First-principles data

At the PBE level, monoclinic ordered Si0.5Ge0.5 [P21/m] ((001) in-plane biaxial strain of +2.4%, no out-of-plane cell relaxation) (remark: doubtful: the gap is so narrow that the bands may be inverted) shows an electron effective mass of 0.14 m0.